Calculated properties

Formula & System & Functional & Remark & Activation energy [eV] & Reverse activation energy from the adsorbed products [eV] & ΔE‡_overall, largest rise from any state to a subsequent one, desorption step included [eV] \\
\hline
amorphous SiO$_{2}$ with a surface OH concentration of 4.1 per nm² & reaction O-H* + O-Hf(NEt2)3* → (O)2Hf(NEt2)2* + HNEt2 (later ligand exchange; following O-H* + Hf(NEt2)4 → O-Hf(NEt2)3* + HNEt2; the grafted Hf is bonded to one O of the surface), in-plane supercell area 1.45 nm² & r2SCAN+rVV10 & this method missed its lab check on barriers; may be largely strain; one patch of a glass that a learned potential made & 0.12 & 0.78 & 0.59 \\